First-principles data

1. Lu2SbTe in P4/mmm, tetragonal: PET-OMAD-S (machine-learned potential) lowest zone-center optical phonon frequency (negative if imaginary) -64.29 1/cm